Calculated properties

compound, space group, system, functional, remark, result
Mo3TeSSe4, Cm, -, r2SCAN+D3(BJ), -, atomic volume 21.0 Å^3/atom
In3Al5PAs7, Cm, "neutral P interstitial, 48-atom cell, from the pure elements", MACE-MPA-0 (machine-learned potential), -, formation energy 2.01 eV
GaHg2AgSe3S, Cm, -, DFT (PBEsol), -, v_t (polycrystal) 1.557 km/s; Debye temperature from elastic constants 177.0 K
VHf2S6, R-3, "two-dimensional structure, 1 layer", HSE06+D3(BJ), doubtful, calculated bandgap energy 0.75 eV
Hf2Zr2NbS10, P-3m1, "neutral Hf vacancy, 45-atom cell, from the pure elements", r2SCAN+SOC, doubtful: it includes the strain energy of another functional's geometry, formation energy 7.71 eV
CuMo4Nb5, P4/mmm, -, MACE-MPA-0 (machine-learned potential), -, K_0 222 GPa
Ba2NiCu, R3m, -, hybrid DFT (HSE06), -, average DOS within approximately ±0.2 eV of the Fermi level 0.832 states/eV per atom; Fermi-surface average of v_F 3.619 10⁵ m/s
Ga2RuY6, P31m, "neutral Y vacancy defect (12-fold site), 27-atom cell", HSEsol, "doubtful: the average over energy may be far from the value at the Fermi level itself, and can even change the other way", average DOS within approximately ±0.4 eV of the Fermi level 0.746 states/eV per atom
Al5Ir4Nb, P4/mmm, -, r2SCAN+SOC, -, average DOS within approximately ±0.4 eV of the Fermi level 0.261 states/eV per atom
PtAuAl4, P4/mmm, "neutral Al vacancy, 24-atom cell", SCAN, -, average DOS within approximately ±0.4 eV of the Fermi level 0.332 states/eV per atom
TiZr2Si2, P4/mbm, -, DFT (PBEsol), -, average DOS within approximately ±0.2 eV of the Fermi level 0.994 states/eV per atom; shear modulus (VRH average) 98.83 GPa; Young's modulus E in the Hill approximation 242.2 GPa; elastic constant C11 273.1 GPa; elastic constant C12 75.90 GPa; elastic constant C13 101.9 GPa
ZnMgCo4Sc2, Amm2, -, BEEF-vdW, -, average DOS within approximately ±0.4 eV of the Fermi level 1.001 states/eV per atom
PbN3Br (010), Pnma, 4.2 Å film, HISS, -, calculated bandgap energy 4.20 eV
HfO2, Pmn21, "(100) surface, 6.8 Å film", PET-OMAD-S+D3(BJ) (machine-learned potential), -, γ_surf 2.16 J/m2
MnPd6Bi, P4/mmm, "Ni substituting for Pd (next to 2 Bi, 2 Mn and 8 Pd), 1 in 24", hybrid DFT (HSE06), doubtful: it includes the strain energy of another functional's geometry, substitution energy E_sub 0.12 eV
ZrTeS4, -, two-dimensional structure, DFT (r2SCAN), -, a-axis lattice constant 3.742 angstrom; b 6.591 angstrom; z_max − z_min of the atomic positions 2.943 angstrom